dication [In(C$_7$H$_5$O$_2$)(H$_2$O)$_5$]²⁺ in water, octahedral, singlet, ligand bound by 1 carboxyl O; ligand, in any protonation state: benzoate
functional: B3LYP-D4/C-PCM with no outer waters
bond length from In to the ligand's carboxyl O: 2.117 Å
shortest bond length from In to water: 2.194 Å
longest bond length from In to water: 2.221 Å